Calculated properties

AcCa2NaO4 (I4/mmm) | r2SCAN+SOC | hole-band spin splitting 0.00 meV | valence-band spin-splitting strength α_v 0.00 eV Å | conduction band spin-splitting energy 0.00 meV | spin-splitting coefficient α for conduction electrons 0.00 eV Å
Mg2RaS3 (Immm) | r2SCAN+SOC | hole-band spin splitting 0.00 meV | valence-band spin-splitting strength α_v 0.00 eV Å | conduction band spin-splitting energy 0.00 meV | spin-splitting coefficient α for conduction electrons 0.00 eV Å
C10H8N6O7 (P-1) | r2SCAN+SOC | hole-band spin splitting 0.00 meV | valence-band spin-splitting strength α_v 0.00 eV Å | conduction band spin-splitting energy 0.00 meV | spin-splitting coefficient α for conduction electrons 0.00 eV Å
Br6GeSr2 (P21/c) | r2SCAN+SOC | hole-band spin splitting 0.00 meV | valence-band spin-splitting strength α_v 0.00 eV Å | conduction band spin-splitting energy 0.00 meV | spin-splitting coefficient α for conduction electrons 0.00 eV Å
C7H6N4 (P21/c) | r2SCAN+SOC | hole-band spin splitting 0.00 meV | valence-band spin-splitting strength α_v 0.00 eV Å | conduction band spin-splitting energy 0.00 meV | spin-splitting coefficient α for conduction electrons 0.00 eV Å
Br6LaY (C2/m) | r2SCAN+SOC | hole-band spin splitting 0.00 meV | valence-band spin-splitting strength α_v 0.00 eV Å | conduction band spin-splitting energy 0.00 meV | spin-splitting coefficient α for conduction electrons 0.00 eV Å
Rb2AgH3 (Fmmm) | r2SCAN+SOC | hole-band spin splitting 0.00 meV | valence-band spin-splitting strength α_v 0.00 eV Å | conduction band spin-splitting energy 0.00 meV | spin-splitting coefficient α for conduction electrons 0.00 eV Å
AgGeS7Y3 (P63) | r2SCAN+SOC | hole-band spin splitting 4 meV | conduction band spin-splitting energy 1 meV